amorphous In-Ga-Zn-O (In:Ga:Zn = 4:1:1), O atom (bonded to 3 In and 1 Zn; 3.65 Å from the defect) at an O vacancy with one H 4.1 Å away (charge -1; as H on metal; the missing O was bonded to 3 In and 1 Ga; the metals nearest to the vacant site are In at 1.6 Å, In at 1.7 Å, In at 2.5 Å, In at 3.3 Å and In at 3.4 Å) by LAK on r2SCAN geometries (remark: such values missed their lab check; a learned potential made the glass; it may ionize in a larger cell; metals trap two of the electrons, and in HSE06 such forms are almost never as stable as charge +1) → NQCC C_Q for ¹⁷O 2.33 MHz
amorphous In-Zn oxide (In:Zn = 2:1), O atom (bonded to 2 In and 2 Zn at 1.94 to 2.19 Å), defect-free, quenched sample 3 by r2SCAN with semicore states (remark: such values missed their lab check; a learned potential made the glass) → NQCC C_Q for ¹⁷O 1.46 MHz
amorphous indium-gallium oxide (1:2 In:Ga), O atom (bonded to 1 In and 2 Ga; 2.84 Å from the defect) at an O vacancy holding two H (charge 0; as two H on metals; the missing O was bonded to 2 Ga; nearest metals Ga at 1.7 Å, Ga at 1.9 Å, Ga at 2.6 Å, In at 3.4 Å and In at 3.5 Å) by HSE06 on r2SCAN geometries (remark: such values missed their lab check; a learned potential made the glass; includes a lasting rearrangement of the glass) → NQCC C_Q for ¹⁷O 5.45 MHz
amorphous indium-zinc oxide (1:3 In:Zn), O atom (bonded to 4 Zn at 1.89 to 2.21 Å), defect-free quenched configuration #6 by LAK on r2SCAN geometries (remark: such values missed their lab check; a learned potential made the glass) → NQCC C_Q for ¹⁷O 2.86 MHz
amorphous indium-zinc oxide (1:1 In:Zn), O atom (bonded to 2 In and 2 Zn; to 1 In and 3 Zn without the defect; 1.80 Å from the defect) at an O vacancy (charge +2; the missing O was bonded to 2 In and 2 Zn; nearest metals In at 2.2 Å, Zn at 2.3 Å, Zn at 2.5 Å, In at 2.7 Å and Zn at 2.9 Å) by HSE06 on r2SCAN geometries (remark: such values missed their lab check; a learned potential made the glass; includes a lasting rearrangement of the glass; the sign means little, as η is near 1) → NQCC C_Q for ¹⁷O 1.94 MHz
amorphous Ga-Zn oxide (Ga:Zn = 1:2), O atom (bonded to 4 Zn; 3.93 Å from the defect) at an O vacancy (charge 0; the missing O was bonded to 4 Zn; nearest metals Zn at 1.7 Å, Zn at 1.8 Å, Zn at 2.0 Å, Zn at 3.1 Å and Zn at 3.3 Å) by LAK on r2SCAN geometries (remark: such values missed their lab check; a learned potential made the glass) → NQCC C_Q for ¹⁷O 5.35 MHz
low-density a-InGaZnO4 model with ρ = 5.24 g·cm⁻³, O atom (of a hydroxyl; neighbours Zn at 2.00 Å (which has 4 O), Zn at 2.06 Å (4 O), Zn at 2.11 Å (4 O); H at 0.987 Å; 0.99 Å from the defect) at interstitial H (charge +1; as a hydroxyl; nearest metals Zn at 2.4 Å, Zn at 2.4 Å, Zn at 2.7 Å, In at 2.8 Å and Ga at 2.9 Å) by HSE06 on r2SCAN geometries (remark: such values missed their lab check; a learned potential made the glass; includes a lasting rearrangement of the glass) → NQCC C_Q for ¹⁷O -4.94 MHz, electric field gradient asymmetry parameter 0.54
amorphous indium-gallium oxide (1:5 In:Ga), O atom (bonded to 3 Ga; 3.88 Å from the defect) at an O vacancy (charge 0; the missing O was bonded to 3 Ga; nearest metals Ga at 1.4 Å, Ga at 1.7 Å, Ga at 2.8 Å, Ga at 3.1 Å and Ga at 3.3 Å) by HSE06 on r2SCAN geometries (remark: such values missed their lab check; a learned potential made the glass; includes a lasting rearrangement of the glass) → NQCC C_Q for ¹⁷O 6.33 MHz
amorphous Ga-Zn oxide (Ga:Zn = 1:5), O atom (bonded to 4 Zn; 2.78 Å from the defect) at interstitial H (charge +1; as a hydroxyl; nearest metals Zn at 2.3 Å, Zn at 2.5 Å, Zn at 2.5 Å, Zn at 2.6 Å and Zn at 2.7 Å) by LAK on r2SCAN geometries (remark: such values missed their lab check; a learned potential made the glass) → NQCC C_Q for ¹⁷O 2.46 MHz
amorphous indium-gallium oxide (2:1 In:Ga), O atom (of a hydroxyl; neighbours In at 2.03 Å (which has 4 O), In at 2.17 Å (6 O); H at 0.969 Å; 0.97 Å from the defect) at interstitial H (charge +1; as a hydroxyl; nearest metals In at 2.4 Å, In at 2.4 Å, In at 3.0 Å, Ga at 3.1 Å and Ga at 3.1 Å) by LAK on r2SCAN geometries (remark: such values missed their lab check; a learned potential made the glass) → NQCC C_Q for ¹⁷O 7.70 MHz, electric field gradient asymmetry parameter 0.74
amorphous In-Zn oxide (In:Zn = 1:2), O atom (bonded to 2 In and 1 Zn; to 2 In and 2 Zn without the defect; 3.07 Å from the defect) at an O vacancy (charge 0; the missing O was bonded to 2 In and 2 Zn; nearest metals In at 1.5 Å, Zn at 1.9 Å, Zn at 2.4 Å, In at 2.5 Å and Zn at 2.9 Å) by r2SCAN (remark: such values missed their lab check; a learned potential made the glass; includes a lasting rearrangement of the glass) → NQCC C_Q for ¹⁷O 3.69 MHz, electric field gradient asymmetry parameter 0.34
amorphous In-Ga-Zn-O (In:Ga:Zn = 2:1:3), O atom (bonded to 2 In and 1 Ga; to 3 In and 1 Ga without the defect; 1.82 Å from the defect) at interstitial H (charge +1; as a hydroxyl; nearest metals Zn at 2.4 Å, Ga at 2.4 Å, In at 2.4 Å, Zn at 2.6 Å and In at 2.7 Å) by r2SCAN (remark: such values missed their lab check; a learned potential made the glass; includes a lasting rearrangement of the glass) → NQCC C_Q for ¹⁷O 4.55 MHz, electric field gradient asymmetry parameter 0.28
amorphous In-Ga-Zn oxide (In:Ga:Zn = 2:1:2), O atom (bonded to 3 In and 1 Zn; 2.74 Å from the defect) at an O vacancy (charge +2; the missing O was bonded to 1 In and 3 Zn; nearest metals Zn at 1.9 Å, Zn at 2.4 Å, Zn at 2.4 Å, In at 2.6 Å and Zn at 3.1 Å) by r2SCAN (remark: such values missed their lab check; a learned potential made the glass) → NQCC C_Q for ¹⁷O -2.68 MHz, electric field gradient asymmetry parameter 0.24
amorphous gallium-zinc oxide (1:1 Ga:Zn), O atom (bonded to 1 Ga and 2 Zn; 3.03 Å from the defect) at interstitial H (charge +1; as a hydroxyl; nearest metals Zn at 2.4 Å, Zn at 2.4 Å, Zn at 2.6 Å, Ga at 2.7 Å and Zn at 2.7 Å) by HSE06 on r2SCAN geometries (remark: such values missed their lab check; a learned potential made the glass; includes a lasting rearrangement of the glass) → NQCC C_Q for ¹⁷O 3.78 MHz
amorphous In-Ga-Zn-O (In:Ga:Zn = 2:3:1), O atom (bonded to 1 In and 2 Ga; 3.38 Å from the defect) at interstitial H (charge +1; as a hydroxyl; nearest metals Ga at 2.3 Å, Ga at 2.6 Å, In at 2.6 Å, In at 3.0 Å and Ga at 3.0 Å) by LAK on r2SCAN geometries (remark: such values missed their lab check; a learned potential made the glass) → NQCC C_Q for ¹⁷O 5.26 MHz
amorphous In-Ga-Zn-O (In:Ga:Zn = 5:1:3), O atom (bonded to 3 In; to 3 In and 1 Ga without the defect; 3.56 Å from the defect) at interstitial H (charge -1; as a hydroxyl; nearest metals In at 2.3 Å, Zn at 2.5 Å, In at 2.5 Å, In at 2.7 Å and Zn at 3.0 Å) by HSE06 on r2SCAN geometries (remark: such values missed their lab check; a learned potential made the glass; metals trap two of the electrons, and in HSE06 such forms are almost never as stable as charge +1; includes a lasting rearrangement of the glass) → NQCC C_Q for ¹⁷O 4.49 MHz
amorphous In-Ga-Zn-O (In:Ga:Zn = 5:1:6), O atom (bonded to 2 In and 2 Zn at 1.96 to 2.29 Å), defect-free quenched configuration #6 by r2SCAN with semicore states (remark: such values missed their lab check; a learned potential made the glass) → NQCC C_Q for ¹⁷O -2.30 MHz
amorphous In-Ga-Zn-O (In:Ga:Zn = 3:2:1), O atom (bonded to 1 In and 2 Ga at 1.79 to 2.12 Å) (the higher in coupling of 2 such), defect-free quenched configuration #4 by r2SCAN with semicore states (remark: such values missed their lab check; a learned potential made the glass) → NQCC C_Q for ¹⁷O 6.47 MHz
amorphous In-Ga-Zn-O (In:Ga:Zn = 1:3:6), O atom (bonded to 2 Ga and 2 Zn; 2.84 Å from the defect) at interstitial H (charge -1; as a hydroxyl; nearest metals Zn at 2.4 Å, Ga at 2.4 Å, Ga at 2.6 Å, Ga at 2.8 Å and Zn at 3.1 Å) by HSE06 on r2SCAN geometries (remark: such values missed their lab check; a learned potential made the glass; metals trap two of the electrons, and in HSE06 such forms are almost never as stable as charge +1) → NQCC C_Q for ¹⁷O -2.04 MHz
amorphous In-Ga-Zn oxide (In:Ga:Zn = 1:2:1), O atom (bonded to 2 Ga and 1 Zn; 3.70 Å from the defect) at interstitial H (charge +1; as a hydroxyl; nearest metals In at 2.6 Å, Zn at 2.7 Å, In at 2.8 Å, Zn at 2.9 Å and In at 3.0 Å) by HSE06 on r2SCAN geometries (remark: such values missed their lab check; a learned potential made the glass) → NQCC C_Q for ¹⁷O 5.04 MHz
amorphous In-Ga-Zn-O (In:Ga:Zn = 1:4:1), O atom (bonded to 3 Ga and 1 Zn; to 3 Ga without the defect; 3.95 Å from the defect) at an O vacancy holding two H (charge +2; as one H on metal and a hydroxyl; the missing O was bonded to 1 In, 1 Ga and 1 Zn; nearest metals Ga at 2.0 Å, In at 2.2 Å, Zn at 2.2 Å, Ga at 3.2 Å and Ga at 3.8 Å) by LAK on r2SCAN geometries (remark: such values missed their lab check; a learned potential made the glass) → NQCC C_Q for ¹⁷O 3.63 MHz
amorphous In-Ga-Zn-O (In:Ga:Zn = 3:1:1), O atom (bonded to 2 In and 1 Ga; 2.96 Å from the defect) at an O vacancy (charge 0; the missing O was bonded to 3 In and 1 Zn; nearest metals In at 2.0 Å, In at 2.1 Å, Zn at 2.5 Å, In at 2.7 Å and Zn at 2.9 Å) by r2SCAN (remark: such values missed their lab check; a learned potential made the glass; it may ionize in a larger cell; the sign means little, as η is near 1) → NQCC C_Q for ¹⁷O -3.76 MHz, electric field gradient asymmetry parameter 0.99
amorphous In-Ga-Zn-O (In:Ga:Zn = 1:1:4), O atom (bonded to 4 Zn at 1.93 to 1.97 Å), defect-free quenched configuration #6 by LAK on r2SCAN geometries (remark: such values missed their lab check; a learned potential made the glass) → NQCC C_Q for ¹⁷O -2.43 MHz
amorphous indium-gallium oxide (3:1 In:Ga), O atom (bonded to 3 In and 1 Ga; 2.71 Å from the defect) at an O vacancy holding two H (charge +2; as one H on metal and a hydroxyl; the missing O was bonded to 4 In; nearest metals In at 2.2 Å, In at 2.2 Å, In at 2.2 Å, In at 2.7 Å and In at 3.8 Å) by LAK on r2SCAN geometries (remark: such values missed their lab check; a learned potential made the glass) → NQCC C_Q for ¹⁷O 2.62 MHz
amorphous In-Ga-Zn oxide (In:Ga:Zn = 2:1:1), O atom (bonded to 3 In; 2.63 Å from the defect) at an O vacancy holding one H (charge -1; as H on metal; the missing O was bonded to 1 In, 1 Ga and 1 Zn; nearest metals Ga at 1.5 Å, In at 1.8 Å, Zn at 2.1 Å, In at 3.6 Å and In at 3.6 Å) by HSE06 on r2SCAN geometries (remark: such values missed their lab check; a learned potential made the glass; it may ionize in a larger cell; metals trap two of the electrons, and in HSE06 such forms are almost never as stable as charge +1) → NQCC C_Q for ¹⁷O 4.11 MHz
amorphous gallium-zinc oxide (5:1 Ga:Zn), O atom (bonded to 3 Ga; 3.46 Å from the defect) at an O vacancy holding one H (charge +1; as H on metal; the missing O was bonded to 3 Ga; nearest metals Ga at 1.7 Å, Ga at 1.8 Å, Ga at 2.6 Å, Ga at 3.3 Å and Ga at 3.4 Å) by r2SCAN (remark: such values missed their lab check; a learned potential made the glass; includes a lasting rearrangement of the glass) → NQCC C_Q for ¹⁷O 4.30 MHz, electric field gradient asymmetry parameter 0.07
amorphous Ga-Zn oxide (Ga:Zn = 2:1), O atom (bonded to 1 Ga and 2 Zn at 1.85 to 2.02 Å), defect-free, quenched sample 5 by LAK on r2SCAN geometries (remark: such values missed their lab check; a learned potential made the glass) → NQCC C_Q for ¹⁷O 6.01 MHz
amorphous indium-zinc oxide (5:1 In:Zn), O atom (bonded to 4 In; 2.99 Å from the defect) at an O vacancy with one H 2.3 Å away (charge -1; as H on metal; the missing O was bonded to 1 In and 2 Zn; the metals nearest to the vacant site are Zn at 1.5 Å, Zn at 1.6 Å, In at 1.8 Å, In at 3.0 Å and In at 3.7 Å) by LAK on r2SCAN geometries (remark: such values missed their lab check; a learned potential made the glass; it may ionize in a larger cell; metals trap two of the electrons, and in HSE06 such forms are almost never as stable as charge +1) → NQCC C_Q for ¹⁷O -1.06 MHz
amorphous In-Ga-Zn-O (In:Ga:Zn = 10:1:1), O atom (bonded to 3 In and 1 Zn; to 4 In without the defect; 2.90 Å from the defect) at an O vacancy holding one H (charge -1; as H on metal; the missing O was bonded to 4 In; nearest metals In at 2.0 Å, In at 2.4 Å, Zn at 2.6 Å, In at 2.8 Å and In at 2.8 Å) by LAK on r2SCAN geometries (remark: such values missed their lab check; a learned potential made the glass; it may ionize in a larger cell; metals trap two of the electrons, and in HSE06 such forms are almost never as stable as charge +1; includes a lasting rearrangement of the glass) → NQCC C_Q for ¹⁷O 2.45 MHz
In2O3 in the amorphous phase, O atom (bonded to 4 In; 3.57 Å from the defect) at an O vacancy holding one H (charge +1; as H on metal; the missing O was bonded to 4 In; nearest metals In at 2.0 Å, In at 2.3 Å, In at 2.4 Å, In at 2.8 Å and In at 4.0 Å) by LAK on r2SCAN geometries (remark: such values missed their lab check; a learned potential made the glass) → NQCC C_Q for ¹⁷O -2.49 MHz
amorphous In-Ga-Zn-O (In:Ga:Zn = 1:1:2), O atom (bonded to 2 Ga and 1 Zn; 2.88 Å from the defect) at an O vacancy (charge +2; the missing O was bonded to 1 In and 2 Ga; nearest metals Ga at 1.8 Å, In at 2.4 Å, Ga at 2.7 Å, Ga at 3.2 Å and In at 3.6 Å) by r2SCAN (remark: such values missed their lab check; a learned potential made the glass) → NQCC C_Q for ¹⁷O 4.06 MHz, electric field gradient asymmetry parameter 0.77
amorphous indium-zinc oxide (1:5 In:Zn), O atom (bonded to 2 In and 2 Zn; 2.93 Å from the defect) at an O vacancy holding one H (charge +1; as H on metal; the missing O was bonded to 4 Zn; nearest metals Zn at 1.9 Å, Zn at 2.0 Å, Zn at 2.0 Å, Zn at 2.6 Å and In at 3.0 Å) by LAK on r2SCAN geometries (remark: such values missed their lab check; a learned potential made the glass; the sign means little, as η is near 1) → NQCC C_Q for ¹⁷O 2.54 MHz